DFT results

Calculations on cubic ScCu5 (space group #216) with SCAN+rVV10 yield a ΔHf of -0.2 eV atom⁻¹.

With PBEsol, we obtain for La2SnSi3Sb2 (space group Fmmm) a ΔHf of -0.4 eV atom⁻¹.

Calculations on tetragonal HfRu2Sb (space group #123) with PET-MAD-S 1.6 (machine-learned potential) yield a ΔHf of -0.5 eV atom⁻¹.

Calculations on orthorhombic RuIr3 (space group #47) with PET-OMAD-S (machine-learned potential) yield a ΔHf of 0.0 eV atom⁻¹.

Calculations on cubic rubidium orthovanadate (space group #215) with r2SCAN yield a ΔHf of -2.3 eV atom⁻¹.

With LDA, we obtain for orthorhombic Cd3Se2Te (space group #44) a ΔHf of -0.5 eV atom⁻¹.

Calculations on Cs4Cd2SnSi (space group Amm2) with PET-OMat-S (machine-learned potential) yield a ΔHf of -0.1 eV atom⁻¹.

Calculations on monoclinic PdGeTe4 (space group #10) with r2SCAN (remark: doubtful: it includes the strain energy of another functional's geometry) yield a ΔHf of -0.1 eV atom⁻¹.

Calculations on Cd2MgS2Te (space group P3m1) with PBEsol yield a ΔHf of -0.7 eV atom⁻¹.

Calculations on cubic HfTi3N4 (space group #221) with SOGGA yield a ΔHf of -1.9 eV atom⁻¹.

With MACE-MPA-0 (machine-learned potential), we obtain for hexagonal Mg2NiSi (space group #194) a ΔHf of -0.3 eV atom⁻¹.

Calculations on tetragonal Sr2Mn2OSe2F2 (space group #139) with r2SCAN yield a ΔHf of -2.6 eV atom⁻¹.

Calculations on monoclinic Ba2YZrO6 (space group #12) with GAM yield a ΔHf of -2.7 eV atom⁻¹.

With LDA, we obtain for orthorhombic TiW2TaSi4 (space group #25) (remark: doubtful: it includes the strain energy of another functional's geometry) a ΔHf of -0.3 eV atom⁻¹.

With r2SCAN, we obtain for ZrRh2Cu (space group Fm-3m) a ΔHf of -0.6 eV atom⁻¹.

Calculations on rhombohedral Cd4MgTe5 (space group #166) with HSE06 (remark: doubtful: it includes the strain energy of another functional's geometry) yield a ΔHf of -0.5 eV atom⁻¹.